Calculated properties

An O atom (bonded to 2 In and 1 Zn; to 3 In and 1 Zn without the defect; 3.60 Å from the defect) at interstitial H (charge -1; as a hydroxyl; nearest metals Zn at 2.3 Å, In at 2.6 Å, Zn at 2.9 Å, In at 2.9 Å and Ga at 2.9 Å) in InGaZnO4 in a low-density amorphous state at 5.53 g/cm³ was studied in LAK on r²SCAN geometries (remark: such values missed their lab check; a learned potential made the glass; metals trap two of the electrons, and in HSE06 such forms are almost never as stable as charge +1), where its NQCC C_Q for ¹⁷O equals 3.90 MHz.